Computed values

compound & space group & case & method & remark & result \\
\hline
hydroxylated bixbyite In2O3(111), with 3.4 bridging OH per nm² & - & surface O atom (bonded to 3 In, and to In of the adsorbate; 0.4 Å below the adsorbate-free surface's top heavy atom) beside the adsorbed product of the step O-InMe2* + O3 → O-InMe(CH2-OOOH)* (earlier: InMe3 binds at O-H and loses Me as CH4), coverage 0.56 per nm² & r2SCAN ΔSCF on r2SCAN+rVV10 geometries & its lab check passed, but had no case like this; the product may have lower forms & O 1s core-level binding energy (CLBE, from the surface's pre-adsorption vacuum level, aligned to one measured peak) 534.26 eV; XPS chemical shift of O 1s from the substrate component 0.39 eV; O 1s BE shift from the substrate line (initial-state part only) 0.34 eV; final-state contribution to the O 1s core-level shift relative to the substrate peak 0.05 eV \\
monoclinic ZrO2 & P21/c & Al on Zr's site next to interstitial H, charge -1, spin 1/2, about C1 symmetry, nucleus: Zr with 7 O at 2.07 to 2.32 Å, 3.32 Å from the atom with the most spin & DD-PBE0 on HSE06 geometries & hardly checked against measurements for such a metal; this charge is never the stable one; much of the isotropic part may be the PAW potential's error; the isotropic part is numerically unsure by about 3 MHz; the orbital term is left out, and may be large; the isotropic part lacks core polarization & ⁹¹Zr isotropic hyperfine coupling constant 15.1 MHz \\
Sb_4/(2×1)-O/W(110) (θ_O = 0.5 ML, O at 3-fold hollow sites) & - & lowest-energy isomer identified, without surface reaction & r2SCAN+rVV10 & this method missed its lab check; a larger cell may hold a lower, longer shape; the flat form isn't level & cluster binding energy per atom vs. separated adatoms on the surface (positive = bound) -0.35 eV; single-atom removal energy, referenced to an isolated adatom on the surface -1.23 eV; mean adsorption energy per atom relative to free atoms (positive = exothermic) 3.09 eV; fragmentation energy, N → 2 + 2 atoms, both fragments adsorbed -1.17 eV \\
first intermediate in the aqueous cleavage of the Si-Si bond of SiHF-Si on an edge of a ten-atom cage cut from silicon and capped with H, as on a (100) face (a cluster model of silicon) by HF2⁻ with NH4⁺ & - & 3 further explicit waters, etchant at 1 mol/L, its parts already together, associative path; at this point: adduct & B3LYP-D4/C-PCM & - & d(Si–Si) for the bond to the leaving group 2.358 Å \\